Relaxed structures from a DFT study of interstitial Si near the interface of HfO2/SiO2 on Si(001)

They can include metastable forms and reference structures, such as a clean host or a free molecule. Learned potentials proposed many of the starting structures, and made any amorphous part.

A periodic cell (H4Hf33O130Si123), relaxed in r2SCAN:
290
Lattice="10.8885 0 0 0 10.8885 0 1.0762 -0.3654 37.9438" pbc="T T T"
O 2.845 2.708 0.14
O 8.309 8.094 0.184
Si 9.459 9.245 0.241
Si 4.028 3.829 0.278
Si 2.001 7.025 0.349
Si 1.583 1.709 0.41
Si 4.096 9.368 0.404
Si 7.508 1.778 0.546
Si 7.199 6.946 0.482
Si 9.178 3.561 0.588
Si 0.239 8.125 1.524
Si 2.82 0.03 1.607
Si 5.672 2.757 1.64
Si 8.482 0.001 1.696
Si 3.023 5.445 1.705
Si 5.627 8.174 1.727
Si 0.093 2.747 1.843
Si 8.305 5.364 1.789
Si 4.266 1.36 2.968
Si 9.78 6.778 2.987
Si 1.521 9.51 2.989
Si 7.028 9.557 3.031
Si 1.553 4.143 3.059
Si 6.92 4.084 3.15
Si 4.334 6.788 3.117
Si 9.774 1.278 3.184
Si 5.624 0.01 4.376
Si 2.921 2.725 4.367
Si 8.341 2.689 4.437
Si 0.208 5.475 4.434
Si 2.905 8.173 4.381
Si 8.397 8.152 4.358
Si 5.637 5.452 4.525
Si 0.248 10.821 4.485
Si 6.97 1.348 5.782
Si 1.598 1.36 5.782
Si 4.24 4.069 5.796
Si 9.725 4.079 5.772
Si 1.559 6.832 5.781
Si 7.049 6.824 5.797
Si 4.277 9.53 5.76
Si 9.724 9.485 5.79
Si 8.352 -0.017 7.115
Si 0.207 2.717 7.132
Si 5.623 2.719 7.137
Si 2.901 5.46 7.136
Si 5.655 8.179 7.137
Si 2.943 0.009 7.157
Si 8.383 5.44 7.162
Si 11.083 8.148 7.162
Si 4.3 1.373 8.53
Si 9.707 1.351 8.478
Si 1.552 4.106 8.498
Si 6.985 4.075 8.497
Si 4.284 6.801 8.495
Si 9.732 6.8 8.542
Si 1.558 9.522 8.498
Si 7.018 9.535 8.512
Si 11.046 -0.03 9.836
Si 5.684 0.021 9.874
Si 8.334 2.7 9.851
Si 2.939 2.776 9.853
Si 5.637 5.439 9.868
Si 11.087 5.437 9.893
Si 2.94 8.177 9.858
Si 8.357 8.167 9.894
Si 1.539 1.373 11.093
Si 9.666 4.078 11.2
Si 1.573 6.823 11.224
Si 6.975 6.804 11.242
Si 4.338 9.536 11.204
Si 7.019 1.355 11.296
Si 4.306 4.104 11.286
Si 9.698 9.532 11.285
Si 2.953 0.083 12.42
Si 11.025 2.647 12.45
Si 8.33 5.447 12.597
Si 2.95 5.521 12.615
Si 5.663 8.184 12.639
Si 11.103 8.171 12.602
Si 8.321 -0.038 12.715
Si 5.673 2.728 12.671
Si 1.499 4.045 13.7
Si 1.657 9.611 13.779
Si 4.271 1.318 13.942
Si 9.757 1.326 13.977
Si 9.722 6.807 13.953
Si 7.011 4.104 14.064
Si 4.236 6.932 14.062
Si 6.989 9.481 14.166
Si 2.614 2.546 15.053
Si 10.921 5.168 15.095
Si 0.557 0.206 15.192
Si 8.704 2.951 15.281
Si 5.846 5.775 15.3
Si 3.275 8.795 15.259
Si 5.092 10.413 15.257
Si 8.233 7.85 15.475
O 1.565 1.421 15.621
O 9.836 4.072 15.73
O 7.055 6.764 15.787
H 0.847 5.793 16.16
O 3.032 3.422 16.362
O 8.166 2.204 16.647
O 11.202 10.292 16.605
H 5.374 -0.039 16.656
O 5.085 5.406 16.693
O 2.504 8.714 16.739
O 8.915 8.123 16.955
Si 1.288 9.415 17.583
Si 2.595 3.418 17.919
O 6.484 3.633 17.968
O 10.05 5.951 17.982
Si 7.857 2.794 18.129
O 1.075 4 18.1
Si 5.284 4.705 18.117
Si 9.796 7.541 18.199
O 11.231 8.284 18.247
O 2.763 1.906 18.44
O 9.24 3.533 18.575
O 3.809 4.248 18.638
Si 10.525 4.553 18.67
O 1.93 10.325 18.759
O 7.421 1.69 19.231
O 5.845 5.699 19.265
Si 2.152 0.864 19.5
O 9.02 7.767 19.633
O 6.833 10.031 19.706
O 0.725 1.538 19.901
O 9.382 0.327 20.108
Si 7.767 0.422 20.151
O 10.739 4.842 20.236
Si 6.363 5.405 20.749
O 3.05 0.721 20.826
Si 10.485 1.15 20.957
O 7.734 4.608 21.028
Si 9.203 8.015 21.227
O 3.344 6.141 21.446
O 5.182 4.332 21.484
O 6.362 6.795 21.518
Hf 6.178 9.422 21.452
O 10.333 9.011 21.612
O 7.418 0.342 21.751
O 9.938 2.451 21.823
Hf 9.681 4.512 21.805
O 1.746 8.083 21.914
O 2.703 3.427 22.012
O 4.4 8.553 21.989
Si 3.646 4.695 22.052
O 9.324 6.607 22.064
O 7.874 8.577 22.085
O 11.104 0.368 22.234
Si 3.168 7.531 22.277
O 5.121 -0.08 22.676
Hf 3.3 1.128 22.75
Si 6.019 3.317 22.822
O 11.224 4.82 23.136
Hf 0.738 9.357 23.066
Hf 7.523 6.718 23.291
O 2.603 10.161 23.373
Hf 6.715 1.12 23.617
O 6.341 4.91 23.583
O 1.69 1.917 23.675
O 4.719 2.459 23.715
O 3.692 4.927 23.695
Hf 10.562 1.575 23.905
O 8.772 4.942 23.87
O 3.327 7.438 23.96
O 5.892 7.619 24.122
O 8.598 1.932 24.185
Hf 1.875 3.895 24.169
Hf 4.473 9.393 24.172
O 11.465 7.867 24.509
O 10.732 -0.229 24.696
Hf 10.387 6.089 24.675
O 8.732 7.494 24.742
O 6.312 10.148 24.798
Hf 7.606 3.593 24.975
Hf 5.021 5.966 24.978
O 3.857 0.479 25.162
O 11.041 3.115 25.245
O 1.352 5.573 25.419
O 6.546 1.631 25.708
O 5.613 4.104 25.825
O 2.738 3.123 25.894
Hf 2.124 7.41 25.894
O 3.705 8.834 26.014
Hf 4.594 2.304 26.058
O 6.762 6.191 26.22
O 3.723 6.106 26.447
O 8.632 9.757 26.496
O 9.762 5.992 26.556
Hf 6.814 -0.258 26.713
Hf 8.283 7.583 26.745
Hf 10.514 10.477 26.749
O 1.497 0.826 26.845
O 1.23 9.136 26.822
Hf 3.038 10.496 26.923
O 9.969 1.496 27.032
O 7.953 3.642 26.977
Hf 0.945 2.752 27.132
O 4.782 0.655 27.477
O 6.499 8.753 27.537
Hf 6.497 4.799 27.805
O 1.884 6.95 28.008
O 9.913 7.904 28.037
O 5.031 3.224 28.073
O 10.402 3.921 28.2
O 7.376 0.979 28.26
O 2.309 3.789 28.31
Hf 8.878 2.46 28.399
Hf 3.248 5.572 28.454
O 7.964 6.113 28.501
Hf 9.9 5.84 28.737
O 5.171 6.263 28.778
O 10.603 10.345 28.843
Hf 11.659 8.518 28.949
O 2.739 9.69 28.852
Hf 5.681 1.667 29.256
O 0.941 1.865 29.351
O 7.253 3.389 29.435
Hf 5.758 8.23 29.356
O 5.435 10.389 29.755
O 3.743 1.442 29.907
O 11.058 6.912 30.09
Hf 2.39 2.936 30.185
O 9.302 1.883 30.31
O 2.955 5.096 30.355
O 7.346 8.11 30.373
Hf 3.582 10.294 30.513
Hf 10.896 0.484 30.58
O 9.506 4.655 30.728
O 4.356 8.366 30.832
O 0.891 9.34 30.864
O 5.83 2.463 31.258
Hf 7.907 3.219 31.402
O 1.936 0.822 31.61
O 1.053 3.687 31.599
Si 10.564 4.478 31.927
Si 7.691 8.359 31.933
O 3.482 3.346 32.073
O 7.062 4.905 32.083
Hf 11.146 7.837 32.118
O 2.372 7.183 32.247
O 9.154 7.8 32.193
O 9.877 0.057 32.268
O 7.46 9.914 32.283
Hf 2.495 5.157 32.438
Si 4.812 2.568 32.526
O 7.796 1.666 32.621
O 11.219 5.785 32.604
O 3.22 9.803 32.671
O 6.478 7.564 32.769
Si 8.401 0.207 32.908
O 4.245 1.092 32.923
O 4.709 5.906 32.937
Hf 4.048 7.909 32.933
Si 2.74 0.437 32.992
O 9.768 3.555 33.041
Si 6.357 5.906 33.1
O 5.422 3.297 33.853
O 11.179 8.685 33.912
O 1.918 0.723 34.32
O 2.422 5.171 34.401
O 8.242 0.024 34.533
O 7.165 5.806 34.514
Si 9.977 3.402 34.703
O 3.404 7.588 34.792
O 11.499 2.842 35.054
O 8.78 2.473 35.228
O 9.246 7.43 35.234
O 3.471 2.502 35.333
O 9.625 4.875 35.26
Si 10.742 8.106 35.345
Si 1.943 1.912 35.436
Si 5.098 2.766 35.376
Si 2.431 6.425 35.42
Si 7.8 1.209 35.54
O 6.188 1.541 35.515
Si 8.475 6.023 35.465
O 11.813 6.952 35.716
O 5.425 3.774 36.618
O 10.793 9.192 36.586
O 1.845 1.235 36.908
O 2.864 5.865 36.887
O 8.152 0.76 37.044
O 7.865 5.955 36.971
H 5.822 9.581 37.141
H 10.742 3.623 37.204
O 4.091 7.869 37.865

A periodic cell (H4Hf33O130Si123, charge +1, net moment 1 μB), relaxed in r2SCAN:
290
Lattice="10.8885 0 0 0 10.8885 0 1.0762 -0.3654 37.9438" pbc="T T T"
O 2.843 2.711 0.118
O 8.309 8.094 0.167
Si 9.454 9.248 0.249
Si 4.025 3.832 0.283
Si 1.583 1.713 0.408
Si 1.997 7.03 0.364
Si 4.091 9.369 0.405
Si 7.197 6.95 0.485
Si 7.505 1.781 0.552
Si 9.172 3.563 0.589
Si 0.233 8.128 1.532
Si 2.816 0.032 1.605
Si 5.666 2.757 1.643
Si 8.474 0.002 1.7
Si 3.019 5.445 1.711
Si 5.623 8.176 1.727
Si 0.091 2.749 1.84
Si 8.301 5.367 1.789
Si 4.259 1.361 2.97
Si 9.774 6.779 2.992
Si 1.517 9.515 2.992
Si 7.022 9.557 3.035
Si 1.548 4.143 3.062
Si 4.332 6.79 3.12
Si 9.771 1.281 3.184
Si 6.916 4.086 3.15
Si 5.617 0.011 4.378
Si 2.916 2.725 4.37
Si 8.336 2.691 4.437
Si 0.203 5.475 4.437
Si 2.901 8.175 4.382
Si 8.391 8.153 4.362
Si 5.633 5.452 4.527
Si 0.243 10.823 4.487
Si 6.965 1.35 5.782
Si 1.592 1.361 5.785
Si 4.236 4.07 5.798
Si 9.719 4.079 5.775
Si 1.554 6.833 5.782
Si 7.044 6.824 5.801
Si 4.271 9.53 5.763
Si 9.719 9.486 5.792
Si 8.346 -0.016 7.116
Si 5.617 2.719 7.139
Si 11.089 2.717 7.134
Si 2.896 5.46 7.136
Si 5.648 8.179 7.139
Si 2.936 0.008 7.16
Si 8.377 5.44 7.165
Si 11.077 8.149 7.164
Si 9.7 1.35 8.48
Si 4.293 1.373 8.532
Si 1.546 4.106 8.498
Si 6.979 4.074 8.5
Si 4.277 6.801 8.496
Si 9.726 6.8 8.544
Si 1.552 9.521 8.502
Si 7.011 9.536 8.512
Si 11.038 -0.031 9.84
Si 5.677 0.019 9.875
Si 8.328 2.698 9.854
Si 2.931 2.775 9.855
Si 5.63 5.438 9.87
Si 11.082 5.436 9.892
Si 2.932 8.174 9.861
Si 8.351 8.169 9.894
Si 1.531 1.372 11.097
Si 9.663 4.076 11.199
Si 1.565 6.82 11.228
Si 6.968 6.805 11.24
Si 4.331 9.536 11.204
Si 7.012 1.351 11.297
Si 4.297 4.102 11.287
Si 9.69 9.531 11.288
Si 2.945 0.08 12.421
Si 11.018 2.647 12.457
Si 8.327 5.449 12.589
Si 2.94 5.515 12.619
Si 5.656 8.183 12.639
Si 11.094 8.168 12.605
Si 8.313 -0.04 12.72
Si 5.663 2.723 12.668
Si 1.492 4.04 13.714
Si 1.649 9.609 13.78
Si 4.263 1.314 13.944
Si 9.747 1.327 13.985
Si 7.007 4.104 14.048
Si 9.713 6.803 13.956
Si 4.226 6.93 14.059
Si 6.98 9.478 14.169
Si 2.606 2.532 15.061
Si 10.909 5.165 15.102
Si 0.547 0.203 15.193
Si 8.692 2.96 15.279
Si 5.842 5.769 15.281
Si 3.267 8.791 15.258
Si 5.083 10.409 15.26
Si 8.217 7.842 15.474
O 1.56 1.41 15.644
O 9.824 4.072 15.755
O 7.039 6.757 15.802
H 0.828 5.793 16.173
O 3.036 3.396 16.382
O 11.182 10.281 16.606
H 5.361 -0.045 16.661
O 8.128 2.23 16.653
O 5.082 5.363 16.672
O 2.495 8.707 16.745
O 8.897 8.107 16.966
Si 1.271 9.401 17.573
Si 2.595 3.409 17.929
O 10.031 5.932 18.003
Si 7.848 2.791 18.142
O 6.488 3.66 18.067
O 1.072 3.984 18.115
Si 5.268 4.717 18.112
Si 9.787 7.527 18.194
O 11.219 8.269 18.252
O 2.765 1.907 18.487
O 9.238 3.504 18.617
O 3.803 4.252 18.654
Si 10.521 4.533 18.669
O 1.9 10.315 18.762
O 7.41 1.66 19.227
O 5.802 5.772 19.238
Si 2.123 0.846 19.501
O 9.018 7.749 19.646
O 6.839 9.985 19.714
O 0.703 1.528 19.921
Si 7.747 0.398 20.148
O 9.361 0.303 20.156
O 10.743 4.828 20.243
Si 6.363 5.49 20.699
O 3.01 0.678 20.844
Si 10.469 1.141 20.98
O 7.723 4.693 21.027
Si 9.227 8.014 21.227
O 5.223 4.324 21.448
Hf 6.17 9.324 21.428
O 3.363 6.093 21.462
O 6.347 6.868 21.498
O 10.359 9.009 21.604
O 7.351 0.367 21.744
Hf 9.69 4.512 21.799
O 9.921 2.445 21.855
O 2.697 3.395 22.001
O 1.722 8.014 21.974
O 4.361 8.524 21.991
Si 3.665 4.641 22.05
O 9.34 6.612 22.089
O 7.904 8.59 22.102
O 11.098 0.365 22.261
Si 3.157 7.478 22.293
O 5.123 -0.143 22.66
Hf 3.256 1.1 22.742
Si 6.136 3.419 22.699
O 11.219 4.821 23.133
Hf 0.731 9.344 23.084
O 4.88 2.39 23.335
Hf 7.55 6.731 23.299
O 2.604 10.125 23.408
Hf 6.662 1.057 23.607
O 6.349 4.926 23.567
O 1.678 1.909 23.685
O 3.728 4.851 23.696
Hf 10.54 1.567 23.926
O 8.769 4.931 23.905
O 3.352 7.379 23.975
O 5.901 7.631 24.11
O 8.559 1.882 24.217
Hf 1.863 3.89 24.164
Hf 4.484 9.362 24.151
O 11.465 7.865 24.537
Hf 10.395 6.085 24.684
O 8.732 7.496 24.749
O 10.725 10.649 24.708
O 6.344 10.167 24.787
Hf 7.609 3.576 24.997
Hf 5.015 5.967 24.97
O 3.894 0.545 25.14
O 11.038 3.117 25.248
O 1.363 5.566 25.415
O 6.503 1.662 25.647
O 5.615 4.084 25.796
O 2.762 3.127 25.87
Hf 2.131 7.406 25.906
O 3.711 8.846 25.991
Hf 4.595 2.318 26.16
O 6.758 6.188 26.215
O 3.739 6.105 26.45
O 8.631 9.758 26.509
O 9.771 6.001 26.562
Hf 6.814 10.624 26.728
O 1.509 0.834 26.829
Hf 8.293 7.583 26.759
O 1.244 9.144 26.823
Hf 10.517 10.477 26.764
Hf 3.04 10.499 26.91
O 9.98 1.5 27.035
O 7.974 3.656 26.954
Hf 0.956 2.756 27.142
O 4.797 0.639 27.487
O 6.488 8.767 27.534
Hf 6.513 4.817 27.821
O 1.894 6.956 28.002
O 9.92 7.913 28.042
O 5.064 3.21 28.08
O 7.385 1.004 28.226
O 10.417 3.934 28.194
O 2.344 3.784 28.296
Hf 8.902 2.471 28.414
Hf 3.253 5.58 28.468
O 7.973 6.123 28.494
Hf 9.917 5.85 28.757
O 5.187 6.256 28.776
O 2.76 9.708 28.836
O 10.616 10.351 28.848
Hf 11.675 8.528 28.956
Hf 5.706 1.652 29.296
O 0.951 1.879 29.335
O 7.282 3.407 29.428
Hf 5.756 8.237 29.369
O 5.459 10.409 29.776
O 3.758 1.454 29.893
O 11.083 6.919 30.082
Hf 2.398 2.944 30.193
O 9.319 1.889 30.303
O 2.95 5.099 30.351
O 7.349 8.111 30.367
Hf 3.586 10.306 30.517
Hf 10.915 0.491 30.589
O 9.526 4.673 30.714
O 4.351 8.376 30.816
O 0.917 9.351 30.862
O 5.843 2.483 31.256
Hf 7.926 3.239 31.418
O 1.954 0.838 31.595
O 1.06 3.691 31.601
Si 10.576 4.492 31.926
Si 7.704 8.361 31.93
O 3.496 3.357 32.064
O 7.065 4.921 32.07
Hf 11.163 7.851 32.137
O 2.385 7.192 32.25
O 9.169 7.801 32.169
O 9.889 0.065 32.261
O 7.479 9.918 32.269
Si 4.824 2.581 32.531
Hf 2.51 5.167 32.457
O 7.806 1.667 32.597
O 11.233 5.798 32.6
O 3.224 9.814 32.66
O 6.485 7.573 32.761
Si 8.411 0.211 32.907
O 4.259 1.097 32.899
O 4.713 5.918 32.93
Si 2.752 0.451 32.99
O 9.757 3.573 33.024
Hf 4.053 7.92 32.955
Si 6.362 5.915 33.101
O 5.432 3.309 33.852
O 11.175 8.703 33.914
O 1.921 0.736 34.306
O 2.43 5.181 34.405
O 8.244 0.033 34.524
O 7.17 5.811 34.507
Si 9.975 3.411 34.7
O 3.406 7.592 34.793
O 11.5 2.851 35.029
O 8.775 2.479 35.202
O 9.627 4.887 35.243
O 9.244 7.44 35.218
O 3.474 2.512 35.308
Si 1.945 1.924 35.432
Si 5.101 2.774 35.381
Si 2.429 6.432 35.435
Si 10.735 8.12 35.353
Si 7.801 1.215 35.541
O 6.188 1.545 35.499
Si 8.477 6.032 35.468
O 11.809 6.96 35.696
O 5.428 3.781 36.617
O 10.794 9.2 36.589
O 1.846 1.245 36.896
O 2.855 5.871 36.895
O 8.158 0.771 37.038
O 7.866 5.96 36.966
H 5.814 9.579 37.138
H 10.724 3.615 37.195
O 4.086 7.869 37.861

A periodic cell (H4Hf33O130Si123, charge +2), relaxed in r2SCAN:
290
Lattice="10.8885 0 0 0 10.8885 0 1.0762 -0.3654 37.9438" pbc="T T T"
O 2.885 2.735 0.073
O 8.349 8.116 0.147
Si 4.058 3.862 0.282
Si 9.489 9.274 0.272
Si 1.631 1.732 0.378
Si 2.032 7.048 0.389
Si 4.126 9.382 0.388
Si 7.241 6.971 0.479
Si 7.539 1.799 0.553
Si 9.208 3.576 0.571
Si 0.266 8.148 1.537
Si 2.855 0.052 1.581
Si 5.698 2.779 1.63
Si 8.502 0.022 1.705
Si 3.055 5.46 1.72
Si 5.659 8.192 1.711
Si 0.133 2.763 1.809
Si 8.343 5.384 1.771
Si 4.291 1.379 2.951
Si 9.806 6.794 2.983
Si 1.557 9.54 2.977
Si 7.05 9.571 3.026
Si 6.953 4.107 3.129
Si 1.577 4.153 3.051
Si 4.373 6.809 3.112
Si 9.813 1.303 3.166
Si 8.421 8.167 4.348
Si 5.646 0.028 4.36
Si 2.947 2.737 4.354
Si 8.373 2.712 4.41
Si 0.234 5.489 4.421
Si 2.935 8.195 4.362
Si 5.672 5.466 4.511
Si 0.278 10.842 4.468
Si 7 1.371 5.75
Si 4.3 9.548 5.742
Si 1.623 1.374 5.768
Si 4.272 4.083 5.775
Si 9.748 4.096 5.753
Si 7.075 6.839 5.785
Si 1.586 6.852 5.756
Si 9.751 9.505 5.768
Si 2.963 0.02 7.14
Si 8.376 0.005 7.082
Si 0.227 2.732 7.105
Si 5.655 2.731 7.114
Si 2.928 5.476 7.103
Si 8.408 5.453 7.143
Si 0.22 8.166 7.138
Si 5.673 8.193 7.112
Si 9.727 1.368 8.449
Si 4.327 1.382 8.5
Si 1.576 4.121 8.456
Si 7.011 4.088 8.477
Si 4.3 6.816 8.467
Si 9.756 6.817 8.512
Si 1.579 9.533 8.482
Si 7.036 9.558 8.467
Si 5.695 0.016 9.844
Si 11.065 -0.008 9.807
Si 8.359 2.709 9.829
Si 2.965 2.793 9.804
Si 5.651 5.453 9.833
Si 11.119 5.451 9.85
Si 2.953 8.178 9.842
Si 8.373 8.197 9.84
Si 1.578 1.391 11.049
Si 4.313 4.117 11.245
Si 9.71 4.093 11.156
Si 1.59 6.817 11.209
Si 6.981 6.846 11.177
Si 4.353 9.531 11.188
Si 9.709 9.549 11.237
Si 7.024 1.355 11.252
Si 2.968 0.09 12.388
Si 11.091 2.678 12.412
Si 8.357 5.501 12.488
Si 11.105 8.183 12.55
Si 5.665 2.726 12.609
Si 2.972 5.516 12.61
Si 5.664 8.168 12.633
Si 8.321 -0.037 12.666
Si 1.546 4.049 13.741
Si 1.661 9.606 13.729
Si 4.275 1.324 13.919
Si 9.782 1.346 13.868
Si 7.022 4.163 13.894
Si 9.707 6.84 13.896
Si 4.239 6.909 14.091
Si 6.982 9.489 14.132
Si 8.728 3.046 15.045
Si 10.927 5.229 15.037
Si 0.514 0.18 15.116
Si 2.608 2.48 15.088
Si 3.265 8.806 15.237
Si 5.089 10.417 15.229
Si 5.869 5.704 15.281
Si 8.183 7.841 15.424
O 1.538 1.356 15.613
O 9.83 4.126 15.643
O 7.026 6.742 15.797
H 0.781 5.882 16.142
O 8.062 2.31 16.347
O 3.051 3.171 16.505
O 11.102 10.241 16.517
H 5.37 -0.041 16.633
O 5.236 5.114 16.683
O 2.48 8.761 16.729
O 8.842 8.133 16.924
Si 1.196 9.398 17.504
Si 7.938 2.639 17.896
Si 2.508 3.36 18.003
O 1.057 4.123 18.02
O 9.922 5.941 18.011
Si 5.323 4.446 18.125
Si 9.728 7.541 18.136
O 6.473 3.301 18.173
O 11.183 8.229 18.178
O 9.238 3.466 18.418
Si 10.467 4.528 18.584
O 7.929 1.208 18.665
O 3.829 4.077 18.686
O 1.717 10.322 18.738
O 2.293 1.984 18.805
O 5.889 5.5 19.262
Si 1.666 0.767 19.632
O 8.97 7.825 19.599
O 6.548 10.192 19.947
O 10.995 1.132 20.044
Si 7.342 0.712 20.054
O 10.679 4.695 20.186
O 6.362 1.86 20.671
Si 6.423 5.278 20.74
O 2.496 0.584 21.016
O 8.578 0.557 21.134
O 7.78 4.519 21.111
Si 9.244 8.043 21.174
Hf 6.066 8.857 21.271
Si 10.096 1.114 21.369
O 5.292 4.126 21.517
O 6.354 6.716 21.458
O 10.4 9.027 21.548
O 3.428 5.921 21.614
Hf 9.772 4.541 21.848
O 4.206 8.424 21.944
O 9.332 6.626 22.027
O 7.9 8.582 22.026
Si 6.159 2.668 22.07
O 1.614 7.807 22.116
O 9.964 2.545 22.186
O 2.742 3.293 22.177
Si 3.792 4.485 22.225
Si 3.079 7.327 22.358
O 10.808 0.321 22.591
O 5.785 10.217 22.713
Hf 2.998 1.109 22.829
O 4.934 1.815 22.834
Hf 0.688 9.284 23.148
O 11.309 4.961 23.158
Hf 7.619 6.735 23.32
O 2.606 10.027 23.416
O 6.407 5.153 23.726
O 1.511 1.931 23.808
Hf 6.733 0.747 23.879
O 3.812 4.691 23.858
O 8.829 4.917 23.924
O 3.392 7.297 24.03
O 5.937 7.725 24.085
Hf 4.505 9.262 24.118
Hf 1.799 3.921 24.22
Hf 10.454 1.509 24.331
O 8.45 1.703 24.328
O 11.474 7.843 24.624
Hf 7.373 3.677 24.827
Hf 10.421 6.056 24.779
O 8.779 7.495 24.782
O 10.706 10.488 24.889
Hf 5.037 6.048 24.991
O 3.725 0.706 25.079
O 6.11 10.241 25.249
O 6.179 1.988 25.253
O 10.983 3.257 25.355
O 1.404 5.58 25.506
O 5.535 4.205 25.9
O 2.666 3.178 25.952
Hf 2.146 7.414 26.008
O 3.705 8.897 25.978
Hf 4.467 2.42 26.209
O 6.785 6.239 26.241
O 3.781 6.187 26.541
O 9.809 6.016 26.655
O 8.443 9.749 26.69
O 1.418 0.868 26.82
O 7.939 3.643 26.772
Hf 8.311 7.571 26.797
Hf 2.947 10.559 26.844
O 9.912 1.443 26.914
O 1.256 9.158 26.889
Hf 10.378 10.341 26.887
Hf 0.955 2.782 27.23
Hf 6.534 10.37 27.229
O 4.7 0.759 27.448
O 6.49 8.44 27.635
Hf 6.553 4.846 27.775
O 9.975 8.017 28.024
O 5.017 3.318 28.129
O 1.914 6.96 28.091
O 7.306 1.078 28.181
O 10.372 3.93 28.212
Hf 8.88 2.482 28.302
O 2.354 3.777 28.361
Hf 3.28 5.551 28.503
O 8.007 6.144 28.523
Hf 9.949 5.875 28.801
O 2.734 9.791 28.84
O 5.233 6.121 28.877
O 10.623 10.395 28.923
Hf 0.825 8.564 29.023
O 0.988 1.905 29.339
Hf 5.73 1.853 29.281
O 7.315 3.466 29.352
O 5.547 10.23 29.399
Hf 5.867 7.994 29.494
O 3.878 1.447 29.943
O 11.071 6.971 30.119
O 9.312 1.92 30.209
Hf 2.438 2.927 30.268
O 2.983 5.094 30.389
O 7.501 8.077 30.436
Hf 3.739 10.278 30.424
Hf 10.949 0.542 30.627
O 9.589 4.713 30.718
O 4.441 8.376 30.831
O 0.926 9.395 30.917
O 5.892 2.598 31.231
Hf 7.993 3.296 31.391
O 2.015 0.913 31.565
O 1.096 3.702 31.626
Si 10.626 4.526 31.946
O 7.115 4.985 32.032
Si 7.778 8.402 31.999
O 3.539 3.378 32.106
Hf 11.222 7.897 32.206
O 7.513 9.975 32.235
O 9.912 0.162 32.284
O 2.446 7.232 32.272
O 9.236 7.865 32.3
Si 4.897 2.635 32.545
Hf 2.563 5.202 32.492
O 7.816 1.726 32.556
O 11.295 5.826 32.612
O 3.317 9.861 32.573
O 6.532 7.624 32.799
Si 8.421 0.278 32.904
Si 2.849 0.497 32.935
O 4.368 1.128 32.863
O 4.768 5.964 32.935
O 9.776 3.603 33.01
Hf 4.098 7.961 33.02
Si 6.422 5.949 33.105
O 5.507 3.365 33.855
O 11.261 8.758 33.96
O 2.019 0.759 34.255
O 2.482 5.218 34.427
O 8.235 0.079 34.507
O 7.247 5.826 34.49
Si 10.02 3.427 34.699
O 3.446 7.622 34.828
O 11.548 2.854 34.978
O 8.809 2.504 35.184
O 9.695 4.912 35.226
O 9.305 7.469 35.217
O 3.521 2.562 35.264
Si 2.004 1.94 35.397
Si 5.144 2.829 35.389
Si 10.787 8.16 35.39
O 6.218 1.591 35.504
Si 8.545 6.057 35.469
Si 2.467 6.454 35.478
Si 7.825 1.253 35.552
O 11.851 6.987 35.717
O 5.464 3.84 36.614
O 10.841 9.243 36.611
O 1.905 1.258 36.852
O 2.89 5.875 36.919
O 8.199 0.79 37.031
O 7.919 5.976 36.953
H 5.842 9.579 37.109
H 10.744 3.609 37.164
O 4.115 7.88 37.852
